DFT results

Formula, Symmetry, Method, Theoretical Eg (direct) [eV]
rubidium zinc arsenide (RbZnAs), P6̄m2, HSE06 hybrid DFT, 1.04
Cs-Pd-Bi compound Cs₂PdBi₂, Cmcm, HSE06 hybrid DFT, 1.25